Computed values

According to LC-ωPBE-D3(BJ)/SMD//B3LYP-D4, the aqueous reaction NbO(OH)2-NHNbO(OH)2 + F⁻ (Nb–N cleavage, cluster model of an oxidized Nb nitride surface) (3 additional explicit H₂O, etchant at 1 mol L⁻¹, path starting with binding of the new group at the metal center) (remark: this method missed its lab check; includes the metal's uptake of water; the metal may hold too few waters; forms with a further bridge, which can be much lower, were left out) has a ΔG_RC relative to isolated reactants (T = 25 °C) of -76.1 kJ/mol, a Gibbs free energy of the first transition state (Nb-F bond formation) relative to the separated reactants at 25 °C of -55.3 kJ/mol, a Gibbs energy of the Nb–N cleavage transition state (TS2) at 25 °C measured from the reactants at infinite separation of -66.6 kJ/mol and a ΔG of the product complex vs. separated reactants (25 °C) of -144.8 kJ/mol.
According to DFT (r2SCAN), a Ga atom (bonded to 5 O; 2.65 Å from the defect) at an O vacancy (charge 0; the missing O was bonded to 1 In, 2 Ga and 1 Zn; nearest metals In at 1.6 Å, Ga at 1.6 Å, Ga at 2.7 Å, Zn at 3.1 Å and Ga at 3.2 Å) in amorphous In-Ga-Zn-O (In:Ga:Zn = 3:2:1) (remark: not checked against measurements; a learned potential made the glass; the structure isn't a minimum in HSE06; with the core hole its sign may differ) has a Ga 1s BE shift (initial state only) vs. mean Ga BE of the defect-free film of 0.34 eV and an initial-state gallium 1s core-electron binding energy minus that of the same atom without the defect of 0.23 eV.
According to DFT (PBEsol), the band of the antisymmetric Si-C stretch of CH3 bonded to Si (mixed with the rock of CH3 bonded to Si; one mode per cell) at the reacting site after the step SiMe3(NMe2) → SiMe3* + NMe2* on bare Cu(110) (1.1 nm² cell) (remark: not checked against measurements; the product may have lower forms) has an infrared band strength per cell for out-of-plane polarisation of 0.4 km/mol.
At the ωB97M-V/SMD//B3LYP-D4 level, the aqueous cleavage of the Si-C bond of SiH-CH2 at a corner of the cage Si4(CH2)6, whose other corners bear H (a cluster model of SiC) by acid hydrolysis with H3O⁺ (3 additional explicit water molecules, 1 M etchant, dissociative pathway) (remark: this method missed its lab check; probably too high, as the hydronium must stay beside the bond) shows an electronic energy of the reactant complex relative to the isolated reactants of -24.7 kJ/mol, an electronic energy of the first transition state relative to the separated reactants (3 H transfers) of 112.3 kJ/mol, an electronic energy of the first intermediate relative to the separated reactants (with the bond whole) of 105.3 kJ/mol, a second-step (Si–C bond scission) transition-state electronic energy relative to the reactants at infinite separation of 106.1 kJ/mol, an electronic energy of the second intermediate relative to the separated reactants (with the bond broken and nothing in its place) of 113.9 kJ/mol and an electronic energy of the exit-channel complex relative to the separated-reactant asymptote of -89.8 kJ/mol.
According to DFT (r2SCAN), rhodium diffusing by the vacancy mechanism in Au (space group Fm-3m, No. 225) (on the Au sublattice, in a pair with one Au vacancy) has a Bader charge on Rh at the saddle point of 0.17 e, a μ(Rh) at the transition state of 0 μ_B, a relaxation volume at the saddle point of -6.6 Å^3 and a minimum Rh-Au distance at the transition state of 2.67 Å.
According to r²SCAN ΔSCF on r²SCAN+rVV10 geometries, a C atom (bonded to 2 H, C and Al; one of 3 alike) of intact adsorbed AlEt3 on Si(100)-(2×1), with one NH2 and one H on each dimer, and every NH2 on the same side of the row (coverage 0.85 per nm²) (remark: its lab check passed, but had no case like this) has an E_B(C 1s) (adsorbate-free surface E_vac = 0, calibrated to one experimental line) of 287.25 eV.
According to PBEsol on rescaled r²SCAN geometries, the V_Mo–S complex in Mo1 N1 (space group Pnma, No. 62) (remark: not checked against measurements; the small cell strains the interstitial, raising its energy) has a common logarithm of the vacancy content per matrix atom that puts half of the S in S–vacancy complexes at 100 °C of -19.1, a common logarithm of the vacancy content per matrix atom that puts half of the S in S–vacancy complexes at 400 °C of -10.8 and a common logarithm of the vacancy content per matrix atom that puts half of the S in S–vacancy complexes at 800 °C of -6.9.
At the HSE06 on r²SCAN geometries level, a Ga atom (bonded to 4 O; 3.97 Å from the defect) at interstitial H (charge -1; as a hydroxyl; nearest metals Ga at 2.4 Å, Ga at 2.6 Å, Ga at 3.0 Å, Ga at 3.4 Å and Ga at 3.4 Å) in amorphous Ga2O3 (remark: such values missed their lab check; a learned potential made the glass; metals trap two of the electrons; includes a lasting rearrangement of the glass) shows a nuclear quadrupole coupling constant C_Q of ⁷¹Ga of -10.0 MHz.
At the DFT (PBEsol) level, polar o-HfO2 with 12.5% of the cations replaced by Ce ((001) film under +2% biaxial strain, one quasirandom Hf28Ce4O64 supercell, lowest of the unconstrained polarization-reversal paths found, 32 f.u. reversed) (remark: not checked against measurements; the path passes a structure below both polar states) shows an activation barrier for ferroelectric switching of 14.7 meV per formula unit.
At the DFT (PBEsol) level, the band of the rock of CH3 bonded to Si (the lower in wavenumber of 2 such; 3 modes per cell) at the reacting site after the step O-H* + SiMe3(NC4H8) → O-SiMe2(NC4H8)* + CH4 on low-cristobalite SiO2(101) (single-silanol coverage: 4.9 nm⁻²) (simulation cell of 1.6 nm²) (remark: not checked against measurements; the product may have lower forms; less sure, as it couples to atoms that were held; rough, from few k-points) shows an in-plane IR intensity per cell (x + y) of 99 km/mol.
At the r²SCAN+rVV10 level, a single Ag adatom on monolayer h-BN under 3% of biaxial tension (remark: this method missed its lab check on metal adatoms) shows an adsorption energy relative to the free atom (negative = bound) of -0.307 eV.
According to HSE06 ΔSCF on r²SCAN geometries, an O atom (neighbours Zn at 1.96 Å (which has 4 O), Zn at 2.04 Å (4 O), Zn at 2.05 Å (4 O), In at 2.14 Å (5 O); 2.43 Å from the defect) at an O vacancy (charge +2; the missing O was bonded to 1 In and 3 Zn; nearest metals Zn at 1.8 Å, Zn at 2.0 Å, Zn at 2.2 Å, In at 2.4 Å and Ga at 3.5 Å) in amorphous In-Ga-Zn oxide (In:Ga:Zn = 1:1:4) (remark: not checked against measurements; a learned potential made the glass; without the cell's charged background, about 0.2 eV higher per unit of positive charge) has a ΔBE(O 1s) relative to the O mean in the defect-free film of 0.28 eV.
At the HSE06 on r²SCAN geometries level, a Zn atom (neighbours O at 1.93 and 1.97 Å; H at 1.64 Å; nearest metal Zn at 2.78 Å; 1.58 Å from the defect) at an O vacancy holding one H (charge 0; as H on metal; the missing O was bonded to 4 Zn; nearest metals Zn at 1.5 Å, Zn at 1.6 Å, Zn at 1.8 Å, Zn at 2.4 Å and Zn at 3.5 Å) in amorphous GaZnO_x (Ga/Zn = 1/2) (remark: a learned potential made the glass; this form is never the stable one in HSE06) shows an atomic s spin population ρ_s in the PAW sphere of -0.005 electrons, a p spin population ρ_p inside the atom's PAW sphere of 0.033 electrons and a local d spin magnetization in the PAW sphere of 0.015 electrons.
According to optB88-vdW//rev-vdW-DF2, the dissociation of adsorbed HCOOH into adsorbed CHOH and O on I-precovered Mo(321) (5.4 I atoms per nm²) (A = 1.11 nm²) (remark: the same calculation in rev-vdW-DF2 missed its lab check on clean surfaces' barriers; the layer rearranges into a higher form than its reference, and a lower one may exist) has a reaction barrier measured from the adsorbed reactant of 0.17 eV, a reverse activation barrier from the separately adsorbed products of 1.14 eV and a coverage-induced shift of the transition-state energy from its clean-surface value, both relative to the gas phase of 1.04 eV.
At the r²SCAN+rVV10 level, an arsenic dopant on a magnesium site in ordered Mg0.75Cd0.25Te (space group P-43m, No. 215) (alloy with ordered site occupancies) (remark: this charge state isn't settled) shows a Bader charge of the As atom in charge state +2 of 0.23 e.
At the DFT (PBEsol) level, Hf0.25Zr0.75O2 (polar orthorhombic Pca2₁) doped with Sc on 6.25% of the cation sublattice and charge-balanced by vacancies on 1.56% of O sites (stress-free, one SQS (Zr23Hf7Sc2O63), homogeneous switching, polar layers become spacers and spacers become polar) (remark: the same calculation in r2SCAN+rVV10 missed its lab check; real films switch at far lower fields) shows an E_c (intrinsic, max. path slope, forward) of 9.7 MV/cm and an intrinsic coercive field for backward switching, from the steepest slope of the energy path of 8.6 MV/cm.
According to PBEsol on HSE06 geometries, niobium on a lattice site in cubic diamond (C) (charge 0, spin 1/2, about D2d symmetry, nucleus: C with 4 C at 1.53 to 1.55 Å, 4.39 Å from the atom with the most spin, mean of 8 alike) has an isotropic ¹³C hyperfine coupling constant of 3.35 MHz, a dipolar ¹³C hyperfine coupling constant T (A∥ = a_iso + 2T) of 0.24 MHz and a spin-up minus spin-down electron count in the atom's Voronoi cell of 0.001 electrons.
According to RPBE on rescaled r²SCAN geometries, a freestanding 1.17-nm-thick (110)-oriented thin film of Nb (space group Im-3m, No. 229) (thickness: 5 atomic layers, adsorbate: N (ordered, top side only), coverage: 6.4 atoms/nm²) (remark: this method missed its lab check on elements' work functions) has a WF (avg. of top and bottom faces) of 4.39 eV.
At the RPBE on rescaled r²SCAN geometries level, the Cl–vacancy complex in W (space group Pm-3n, No. 223) (most stable of the nonequivalent W vacancy sites, Cl neighboring 8 W) (remark: not checked against measurements) shows a binding energy E_b between the vacancy and the Cl interstitial (zero-point vibrations omitted, positive if binding is favourable) of 5.25 eV and an energy released when the vacancy captures an interstitial Cl atom (positive if exothermic, with r²SCAN zero-point correction) of 5.28 eV.
According to RPBE//rev-vdW-DF2, TiF adsorbed on Al-terminated γ-TiAl(110) precovered with 17.5 Al per nm² (A = 1.37 nm²) (remark: the same calculation in rev-vdW-DF2 missed its lab check on clean surfaces; may include the slab's own magnetism) has a ΔE_ads relative to the clean surface (positive = weaker adsorption) of 0.04 eV.
At the harmonic transition-state theory on RPBE//rev-vdW-DF2 level, the reaction Al(iPr-amd)I2* → Al(iPr-amd)I* + I* on Al/Cu-terminated η2-CuAl(001) (axes b < c < a) (iPr-amd: N,N'-diisopropylacetamidinate) (remark: no saddle, as the path falls straight to the products) shows a 200 °C forward rate constant, log10(k/s⁻¹) of 12.0, a 300 °C forward rate constant, log10(k/s⁻¹) of 12.1, a 400 °C forward rate constant, log10(k/s⁻¹) of 12.1, a log10 of the site-normalized backward rate constant in s⁻¹ at unit coverages, 300 °C of 11.7 and a log10 of the fraction of gas-phase collisions with the surface that lead to reaction at 300 °C of -9.0.
According to PBEsol ΔSCF on r²SCAN+rVV10 geometries, a surface Co atom (bonded to H and 9 Co; level with the adsorbate-free surface's top heavy atom; one of 2 alike) beside the adsorbed product of the step OMe* → H2C=O* + H* (earlier: OMe is adsorbed alone) on bare Co(0001) (coverage 1.19 per nm²) (remark: the product may have lower forms; about the mean of a spin-split line) has a Co 2p3/2 binding energy shift relative to the substrate peak of -0.20 eV.
At the hybrid DFT (HSE06) level, a silicon dopant on an oxygen site in rutile GeO2 (space group P42/mnm, No. 136) (remark: a further charge may be stable) shows a q_max (stable charge states) of 6 e.
According to RPBE+D4, Ag diffusion along the coincidence interface of Cu(111) with two sheets of graphene (matched at 12:13 surface cells, rotated by 16.1°, graphene strained by -1.5% and -1.5%) (remark: the same calculation in r2SCAN missed its lab check; an idealized interface; its electronic state is unsure; its dispersion energy is unsure) has a relative energy of the Ag interstitial or interstitialcy, referenced to the most stable Ag state there of 1.29 eV.